crystal; space group; functional; result; lab value
ordered PdGe0.5Si0.5; P2_1; SCAN; DOS near E_F (about ±0.2 eV) 0.283 states/eV per atom; -
thorium monosilicide; Pm-3m; r2SCAN+SOC; E_f -0.4 eV atom⁻¹; ThSi (Pnma): formation enthalpy = -126 kJ/mol (298 K)